SiH3SiH2 adsorbed on Ru/Si-terminated CsCl-type RuSi(110) precovered with 3.1 PF3 per nm², 0.97 nm² cell | rev-vdW-DF2 (remark: an adsorbate has partly split) | shortest Si-Ru distance (adsorbate Si, surface Ru) 2.39 Å | d_min(Si_ads-Si_surf) 2.92 Å | shortest H-Ru distance (adsorbate H, surface Ru) 1.76 Å | maximum Si–H bond distance in the adsorbate 1.69 Å | intra-adsorbate Si–Si bond length 2.86 Å